At the PET-OMAD-S (machine-learned potential) level, Ga2Al3As5 in Cm shows a shear modulus (VRH average) of 36.49 GPa, an E_Hill of 92.38 GPa, a Voigt-Reuss-Hill Poisson ratio ν_VRH of 0.266, an empirically predicted hardness H_V of 5.510 GPa, a longitudinal wave speed c_L in a polycrystal of 5.143 km s⁻¹ and an aggregate shear-wave velocity V_S of 2.905 km s⁻¹.
According to PET-OMAD-S+D3(BJ) (machine-learned potential), Al2NP in Pmc2_1 has a shear modulus (VRH average) of 62.87 GPa, an E_Hill of 162.9 GPa, a Voigt-Reuss-Hill Poisson ratio ν_VRH of 0.295, an empirically predicted hardness H_V of 9.494 GPa, a longitudinal wave speed c_L in a polycrystal of 8.710 km s⁻¹ and an aggregate shear-wave velocity V_S of 4.696 km s⁻¹.
At the PET-OMat-S (machine-learned potential) level, Ag2GeS2Se in Cmc2_1 shows a shear modulus (VRH average) of 15.04 GPa, an E_Hill of 40.92 GPa, a Voigt-Reuss-Hill Poisson ratio ν_VRH of 0.360, a longitudinal wave speed c_L in a polycrystal of 3.733 km s⁻¹, an aggregate shear-wave velocity V_S of 1.744 km s⁻¹ and an elastic-constant Debye temperature T_D of 202.3 K.
At the rVV10 level, In4Ga4Se7Te in Pm shows a shear modulus (VRH average) of 13.72 GPa, an E_Hill of 35.40 GPa and a Voigt-Reuss-Hill Poisson ratio ν_VRH of 0.290.
According to PET-MAD-S 1.6 (machine-learned potential), Sc5SiS4 in I4/m has a shear modulus (VRH average) of 64.14 GPa, an E_Hill of 155.5 GPa, an elastic stiffness constant C11 of 196.0 GPa, an elastic stiffness constant C12 of 45.40 GPa, an elastic stiffness constant C13 of 25.25 GPa and an elastic stiffness constant C33 of 226.5 GPa.
According to PET-OMat-S (machine-learned potential), PtCu6 in I4/mmm has a shear modulus (VRH average) of 48.80 GPa, an E_Hill of 132.4 GPa, an elastic stiffness constant C11 of 221.1 GPa, an elastic stiffness constant C12 of 110.2 GPa, an elastic stiffness constant C13 of 144.2 GPa and an elastic stiffness constant C33 of 159.2 GPa.
According to PET-OMat-S (machine-learned potential), TiV2Ir in F-43m has a shear modulus (VRH average) of 76.70 GPa, an E_Hill of 204.2 GPa, an elastic stiffness constant C11 of 346.5 GPa, an elastic stiffness constant C12 of 129.6 GPa, an elastic stiffness constant C44 of 60.65 GPa and a Voigt-Reuss-Hill Poisson ratio ν_VRH of 0.331.
At the PET-OMat-S (machine-learned potential) level, Ti3CrRu4 in P4/mmm shows a shear modulus (VRH average) of 103.7 GPa, an E_Hill of 265.9 GPa, an elastic stiffness constant C11 of 356.4 GPa, an elastic stiffness constant C12 of 126.5 GPa, an elastic stiffness constant C13 of 125.0 GPa and an elastic stiffness constant C33 of 364.4 GPa.
According to PET-OMat-S (machine-learned potential), Pt2Ni3B2 in C2/m has a shear modulus (VRH average) of 58.27 GPa, an E_Hill of 160.8 GPa, a Voigt-Reuss-Hill Poisson ratio ν_VRH of 0.380, a longitudinal wave speed c_L in a polycrystal of 4.798 km s⁻¹, an aggregate shear-wave velocity V_S of 2.114 km s⁻¹ and an elastic-constant Debye temperature T_D of 322.5 K.
According to PET-OMat-S (machine-learned potential), Mg5Sn2 in Ibam has a shear modulus (VRH average) of 14.53 GPa, an E_Hill of 39.04 GPa, a Voigt-Reuss-Hill Poisson ratio ν_VRH of 0.344, a longitudinal wave speed c_L in a polycrystal of 4.116 km s⁻¹, an aggregate shear-wave velocity V_S of 2.010 km s⁻¹ and an elastic-constant Debye temperature T_D of 234.1 K.
At the PET-OMat-S (machine-learned potential) level, Co3NiCu4 in P3m1 shows a shear modulus (VRH average) of 66.82 GPa, an E_Hill of 176.9 GPa, an elastic stiffness constant C11 of 278.4 GPa, an elastic stiffness constant C12 of 145.9 GPa, an elastic stiffness constant C13 of 91.33 GPa and an elastic stiffness constant C33 of 294.2 GPa.
At the SevenNet-0 (machine-learned potential) level, Li3Hg2In3S8 in P-4 shows a shear modulus (VRH average) of 14.57 GPa, an E_Hill of 38.47 GPa, an elastic stiffness constant C11 of 45.92 GPa, an elastic stiffness constant C12 of 28.32 GPa, an elastic stiffness constant C13 of 30.71 GPa and an elastic stiffness constant C33 of 49.65 GPa.